Calculated properties

With r²SCAN+rVV10, we obtain for TiSnS2Se2 (C2/m) (under biaxial strain of +1.6% in the (100) plane) a D(E) averaged from about 0.2 eV below to about 0.2 eV above E_F of 0.198 states/eV per atom, an energy difference ΔE with respect to the unstrained lattice of 4.319 meV/atom and a mean in-plane stress σ_∥ (positive = tensile) of 1.875 GPa.
With HSE06, we obtain for A15 Nb3Au (under biaxial strain of -3.6% in the (001) plane) a D(E) averaged from about 0.2 eV below to about 0.2 eV above E_F of 0.943 states/eV per atom.
Calculations on intermetallic Ni3In (Pm-3m) with PBEsol+SOC yield a D(E) averaged from about 0.2 eV below to about 0.2 eV above E_F of 1.048 states/eV per atom, a max. atomic spin moment m_s of 0.250 μ_B and a largest magnitude of the atomic orbital moment μ_L of 0.021 μ_B.
With vdW-DF2, we obtain for the calcium osmium iron phosphide CaOsFeP2 (I-4m2) (remark: doubtful: it relaxed to a cell whose proportions differ from the given one's by over 8%) a D(E) averaged from about 0.2 eV below to about 0.2 eV above E_F of 0.528 states/eV per atom.
Calculations on L21 UNi2In with r2SCAN yield a D(E) averaged from about 0.2 eV below to about 0.2 eV above E_F of 1.391 states/eV per atom and an average band velocity magnitude at E_F of 1.962 10⁵ m/s.
With r2SCAN, we obtain for intermetallic Sc4Pt3In (R-3m) a D(E) averaged from about 0.2 eV below to about 0.2 eV above E_F of 0.555 states/eV per atom, a Hill shear modulus of 34.51 GPa, a Young's modulus E in the Hill approximation of 94.82 GPa, a C11 of 184.2 GPa, a C12 of 109.4 GPa and a C13 of 88.08 GPa.
With r2SCAN, we obtain for CoPt2Ni5 (I4/mmm) (+1.5% uniaxial strain along [001], other dimensions held) a D(E) averaged from about 0.2 eV below to about 0.2 eV above E_F of 1.033 states/eV per atom, a spin polarisation in the vicinity of the Fermi level of -65.78 % and a max. atomic spin moment m_s of 2.117 μ_B.
Calculations on Fe2S3 (R-3) with LDA yield a D(E) averaged from about 0.2 eV below to about 0.2 eV above E_F of 1.071 states/eV per atom, a spin polarisation in the vicinity of the Fermi level of -7.68 % and a max. atomic spin moment m_s of 0.465 μ_B.
Calculations on intermetallic TiNi4Au (F-43m) (at 10 GPa) with r²SCAN+rVV10 yield a D(E) averaged from about 0.2 eV below to about 0.2 eV above E_F of 0.584 states/eV per atom.
Calculations on the strontium lanthanum zinc silicide SrLaZn2Si2 (P-3m1) with r2SCAN yield a D(E) averaged from about 0.2 eV below to about 0.2 eV above E_F of 0.370 states/eV per atom.
With optB86b-vdW, we obtain for intermetallic IrCoRhAl4 (Amm2) (under biaxial strain of +2% in the (001) plane) a D(E) averaged from about 0.2 eV below to about 0.2 eV above E_F of 0.471 states/eV per atom.
With PBEsol, we obtain for Rh3Au (Pm-3m) a D(E) averaged from about 0.2 eV below to about 0.2 eV above E_F of 2.005 states/eV per atom, an average band velocity magnitude at E_F of 2.837 10⁵ m/s, a Hill shear modulus of 98.15 GPa, a Young's modulus E in the Hill approximation of 261.2 GPa, a C11 of 346.4 GPa and a C12 of 212.6 GPa.